{"compound": "Q³ α-cristobalite SiO2(101) surface (4.9 SiOH nm⁻²)", "system": "band of the bend of OH bonded to Si (mixed with the Si-O stretch of OH bonded to Si; the lower in wavenumber of 2 such; 3 modes per cell) at the reacting site after the step Hf-O-H* + TiCl4 → Hf-O-TiCl3* + HCl (earlier: HfCl4 binds at O-H and loses Cl as HCl, then H2O replaces the grafted group's Cl with OH, releasing HCl (three times)), 1.6 nm² cell", "method": "r2SCAN+rVV10", "remark": "such values missed their lab check in r2SCAN+rVV10; the product may have lower forms", "harmonic wavenumber (intensity-weighted mean) [cm-1]": 888, "harmonic wavenumber with D in place of H [cm-1]": 721}
{"compound": "otherwise H-passivated (110) surface of Si", "system": "band of the umbrella of CH3 bonded to Ge (one mode per cell) at the reacting site before the step CH3* + H* → CH4(g) (at two bonded surface atoms (Ge-CH3 and Ge-H)), 1.3 nm² cell", "method": "r2SCAN+rVV10", "harmonic wavenumber [cm-1]": 1230, "harmonic wavenumber with D in place of H [cm-1]": 947}
{"compound": "hydroxylated monoclinic HfO2(001), with 7.6 bridging OH per nm²", "system": "band of the O-H stretch of OH bonded to two Hf (the higher in wavenumber of 2 such; one mode per cell) at the reacting site after the step O-H* + O-MoO2Cl* → (O)2MoO2* + HCl (earlier: MoO2Cl2 binds at O-H and loses Cl as HCl), 1.1 nm² cell", "method": "PBEsol", "remark": "such values missed their lab check in r2SCAN+rVV10; the product may have lower forms", "harmonic wavenumber [cm-1]": 3737}